Crystal & Symmetry & Case & Method & Density of states within about 0.2 eV of the Fermi level [states/eV per atom] \\
\hline
orthorhombic intermetallic TiMo & Pmmn & - & LDA & 0.997 \\
ε-Cu3Sn(001) surface & Pmmn & film thickness 14.3 Å & HSE06 & 0.269 \\
tetragonal intermetallic Rh2Pt3 & I4/mmm & - & BEEF-vdW & 1.846 \\
rhombohedral CoPdGe2Si2(11-20) surface & R3m & film thickness 7.9 Å & HSEsol & 0.289 \\